Simulation summary

ordered LiTa0.5Nb0.5O3 (R3), neutral Ta_Nb, 40 atoms/cell; DFT (r2SCAN); computed largest eigenvalue gap in the neighborhood of the Fermi level: 3.965 eV; computed HOMO-LUMO gap: 3.965 eV
Ni (nickel), (001)-oriented surface, t_film = 3.5 Å; DFT (PBE); net magnetic moment μ: 0.7 μ_B/atom